- InAlP<sub>2</sub>:Zn (P-4m2, [Zn] = 3.4×10²⁰ cm⁻³, 3.12% of In sites), ordered alloy supercell, periodic charge-neutral doping, pristine r2SCAN lattice constants, SOC not included: TASK on r2SCAN geometries (remark: the same calculation in HSE06 missed its lab check) m*<sub>h</sub>,opt of the undoped host at matched carrier density with jellium compensation 0.581 m0, unscreened ħω_p (undoped host, same hole concentration in jellium) 0.898 eV
- InAlP<sub>2</sub> in the P-4m2 structure with 12.5% Cd occupancy of the Al sublattice (1.4×10²¹ cm⁻³), ordered alloy supercell, periodic charge-neutral doping, pristine r2SCAN lattice constants, SOC not included: HSE06 on r2SCAN geometries (remark: this method missed its lab check) hole optical mass from rigid-band filling of the pure host to the same carrier concentration 0.667 m0, bare plasma frequency ω<sub>p</sub> of the pristine host under rigid-band p-type doping to the same carrier density 1.68 eV